First-principles data

crystal & space group & functional & result \\
\hline
YCuZn4 & R3m & HSE06 hybrid DFT & D(E) averaged from about 0.2 eV below to about 0.2 eV above E_F 0.469 states/eV per atom \\
Fr2K3Cl5 & C2/m & HSE06 hybrid DFT & computed energy band gap 5.71 eV \\
ordered Hf0.5Zr0.5Ta0.5Nb0.5Ge & C2/c & HSE06 hybrid DFT & D(E) averaged from about 0.4 eV below to about 0.4 eV above E_F 0.379 states/eV per atom; energy relative to the composition-weighted average of Zr2TaNbGe2 and Hf2TaNbGe2 in their Immm forms 0.222 meV per atom \\
V6WSi & Pm-3 & PET-OMat-S (machine-learned potential) & speed of sound (longitudinal, polycrystalline) 6.213 km s⁻¹; speed of sound (shear waves, polycrystal) 3.096 km s⁻¹; Debye temperature Θ_D from the average sound velocity 432.5 K \\